a-InGaO (In:Ga = 3:1), H atom (neighbours Ga at 1.88 Å (which has 5 O), In at 1.92 Å (4 O), In at 2.25 Å (5 O); nearest O at 2.47 and 2.48 Å) at an O vacancy holding one H (charge -1; as H on metal; the missing O was bonded to 3 In and 1 Ga; nearest metals In at 1.9 Å, In at 2.0 Å, Ga at 2.1 Å, In at 2.7 Å and Ga at 3.7 Å); HSE06 on r²SCAN geometries (remark: such values missed their lab check, which had only other elements; a learned potential made the glass; it may ionize in a larger cell; metals trap two of the electrons, and in HSE06 such forms are almost never as stable as charge +1); ²H quadrupole coupling constant C_Q: 0.051 MHz; quadrupolar asymmetry: 0.37
a-GaZnO (Ga:Zn = 5:1), H atom (neighbours Zn at 1.61 Å (which has 3 O), Ga at 1.75 Å (4 O); nearest O at 2.35 and 2.41 Å) at interstitial H (charge -1; as H on metal; nearest metals Zn at 1.6 Å, Ga at 1.7 Å, Ga at 3.0 Å, Ga at 3.1 Å and Ga at 3.6 Å); r2SCAN (remark: such values missed their lab check, which had only other elements; a learned potential made the glass; usually not the lowest form at this charge); ²H quadrupole coupling constant C_Q: 0.065 MHz; quadrupolar asymmetry: 0.43
amorphous indium gallium zinc oxide with an atomic ratio of In:Ga:Zn = 2:3:1, H atom (of a hydroxyl; nearest O at 0.990 and 1.67 Å; its O has Ga at 1.89 Å (which has 5 O), In at 2.10 Å (6 O), Zn at 2.27 Å (5 O)) at interstitial H (charge +1; as a hydroxyl; nearest metals Ga at 2.4 Å, Ga at 2.5 Å, Ga at 2.6 Å, In at 2.8 Å and Zn at 2.8 Å); HSE06 on r²SCAN geometries (remark: such values missed their lab check, which had only other elements; a learned potential made the glass); ²H quadrupole coupling constant C_Q: 0.211 MHz; quadrupolar asymmetry: 0.04
a-InZnO (In:Zn = 5:1), H atom (neighbours In at 1.82 Å (which has 4 O), In at 1.94 Å (3 O); nearest O at 2.54 and 2.71 Å) at an O vacancy holding two H (charge 0; as two H on metals; the missing O was bonded to 3 In; nearest metals In at 1.8 Å, In at 2.3 Å, In at 2.4 Å, In at 3.1 Å and In at 3.3 Å); HSE06 on r²SCAN geometries (remark: such values missed their lab check, which had only other elements; a learned potential made the glass); ²H quadrupole coupling constant C_Q: 0.072 MHz; quadrupolar asymmetry: 0.15
amorphous In-Ga oxide (In:Ga = 1:5), H atom (of a hydroxyl; nearest O at 0.967 and 2.29 Å; its O has Ga at 1.99 Å (which has 5 O), Ga at 2.18 Å (6 O), In at 2.25 Å (6 O)) at interstitial H (charge -1; as a hydroxyl; nearest metals Ga at 2.4 Å, Ga at 2.7 Å, In at 2.7 Å, Ga at 2.8 Å and In at 3.2 Å); LAK on r²SCAN geometries (remark: such values missed their lab check, which had only other elements; a learned potential made the glass; it may ionize in a larger cell; metals trap two of the electrons, and in HSE06 such forms are almost never as stable as charge +1); ²H quadrupole coupling constant C_Q: 0.299 MHz; quadrupolar asymmetry: 0.03
amorphous indium gallium zinc oxide with an atomic ratio of In:Ga:Zn = 2:1:3, H atom (neighbours Ga at 1.61 Å (which has 3 O), In at 2.07 Å (4 O); nearest O at 2.63 and 2.65 Å) at interstitial H (charge -1; as H on metal; nearest metals Ga at 1.6 Å, In at 2.1 Å, In at 2.9 Å, Zn at 3.4 Å and Ga at 3.7 Å); HSE06 on r²SCAN geometries (remark: such values missed their lab check, which had only other elements; a learned potential made the glass; usually not the lowest form at this charge; includes a lasting rearrangement of the glass); ²H quadrupole coupling constant C_Q: 0.072 MHz; quadrupolar asymmetry: 0.24
non-crystalline InGaZnO₄, H atom (neighbours Ga at 1.68 Å (which has 4 O), Zn at 1.75 Å (3 O); nearest O at 2.52 and 2.63 Å) at an O vacancy holding one H (charge -1; as H on metal; the missing O was bonded to 1 In, 2 Ga and 1 Zn; nearest metals Zn at 1.9 Å, Ga at 1.9 Å, In at 2.5 Å, Ga at 2.9 Å and Ga at 3.1 Å); r2SCAN (remark: such values missed their lab check, which had only other elements; a learned potential made the glass; it may ionize in a larger cell; metals trap two of the electrons, and in HSE06 such forms are almost never as stable as charge +1; includes a lasting rearrangement of the glass); ²H quadrupole coupling constant C_Q: 0.077 MHz; quadrupolar asymmetry: 0.23
amorphous indium gallium zinc oxide with an atomic ratio of In:Ga:Zn = 1:3:2, H atom (of a hydroxyl; nearest O at 0.971 and 2.06 Å; its O has Ga at 1.88 Å (which has 5 O), Zn at 2.10 Å (5 O)) at an O vacancy holding two H (charge +2; as one H on metal and a hydroxyl; the missing O was bonded to 1 Ga and 3 Zn; nearest metals Zn at 1.8 Å, Zn at 1.9 Å, Ga at 2.2 Å, Zn at 2.9 Å and Ga at 3.3 Å); HSE06 on r²SCAN geometries (remark: such values missed their lab check, which had only other elements; a learned potential made the glass); ²H quadrupole coupling constant C_Q: 0.279 MHz; quadrupolar asymmetry: 0.07
amorphous In-Ga-Zn oxide (In:Ga:Zn = 3:2:1), H atom (of a hydroxyl; nearest O at 0.972 and 2.48 Å; its O has Ga at 2.04 Å (which has 5 O), In at 2.22 Å (6 O), In at 2.41 Å (6 O)) at interstitial H (charge +1; as a hydroxyl; nearest metals Ga at 2.5 Å, In at 2.6 Å, In at 2.8 Å, In at 3.1 Å and In at 3.3 Å); HSE06 on r²SCAN geometries (remark: such values missed their lab check, which had only other elements; a learned potential made the glass); ²H quadrupole coupling constant C_Q: 0.282 MHz; quadrupolar asymmetry: 0.04
a-InZnO (In:Zn = 2:1), H atom (neighbours In at 1.87 Å (which has 5 O), In at 1.99 Å (5 O); nearest O at 2.45 and 2.66 Å) at an O vacancy holding one H (charge +1; as H on metal; the missing O was bonded to 4 In; nearest metals In at 1.9 Å, In at 2.1 Å, In at 2.4 Å, In at 2.6 Å and In at 3.3 Å); r2SCAN (remark: such values missed their lab check, which had only other elements; a learned potential made the glass); ²H quadrupole coupling constant C_Q: 0.057 MHz; quadrupolar asymmetry: 0.13
amorphous In-Zn oxide (In:Zn = 1:5), H atom (neighbours Zn at 1.71 Å (which has 3 O), Zn at 1.74 Å (3 O), Zn at 1.75 Å (3 O); nearest O at 2.47 and 2.60 Å) at interstitial H (charge -1; as H on metal; nearest metals Zn at 1.7 Å, Zn at 1.7 Å, Zn at 1.7 Å, Zn at 3.3 Å and Zn at 3.4 Å); LAK on r²SCAN geometries (remark: such values missed their lab check, which had only other elements; a learned potential made the glass; usually not the lowest form at this charge); ²H quadrupole coupling constant C_Q: -0.055 MHz; quadrupolar asymmetry: 0.82
a-GaZnO (Ga:Zn = 1:1), H atom (neighbours Ga at 1.59 Å (which has 2 O), Ga at 1.86 Å (4 O); nearest O at 2.41 and 2.47 Å) at an O vacancy with one H 2.4 Å away (charge -1; as H on metal; the missing O was bonded to 1 Ga and 2 Zn; the metals nearest to the vacant site are Ga at 1.4 Å, Zn at 1.6 Å, Zn at 1.7 Å, Ga at 3.3 Å and Ga at 3.4 Å); LAK on r²SCAN geometries (remark: such values missed their lab check, which had only other elements; a learned potential made the glass; metals trap two of the electrons); ²H quadrupole coupling constant C_Q: 0.081 MHz; quadrupolar asymmetry: 0.29
a-InGaO (In:Ga = 1:2), H atom (neighbours Ga at 1.72 Å (which has 4 O), In at 2.11 Å (5 O); nearest O at 2.43 and 2.49 Å) at interstitial H (charge -1; as H on metal; nearest metals Ga at 1.7 Å, In at 2.1 Å, Ga at 2.5 Å, Ga at 3.1 Å and Ga at 3.4 Å); r2SCAN (remark: such values missed their lab check, which had only other elements; a learned potential made the glass; usually not the lowest form at this charge); ²H quadrupole coupling constant C_Q: 0.035 MHz; quadrupolar asymmetry: 0.76
amorphous In-Ga-Zn oxide (In:Ga:Zn = 3:1:2), H atom (of a hydroxyl; nearest O at 0.976 and 1.97 Å; its O has Zn at 2.08 Å (which has 5 O), In at 2.16 Å (6 O)) at interstitial H (charge +1; as a hydroxyl; nearest metals In at 2.4 Å, In at 2.4 Å, Ga at 2.4 Å, Zn at 2.6 Å and Zn at 3.2 Å); HSE06 on r²SCAN geometries (remark: such values missed their lab check, which had only other elements; a learned potential made the glass); ²H quadrupole coupling constant C_Q: 0.260 MHz; quadrupolar asymmetry: 0.06